| Formula | Space group | Case | Theory | Mean NN distance [angstrom] | Slab thickness between the outermost nuclei [angstrom] | Minimum interatomic distance [angstrom] |
|---|---|---|---|---|---|---|
| Sc2InN3 | Immm | (001) surface, 19.4 Å film | DFT (PBE) | 2.200 | 17.82 | 2.127 |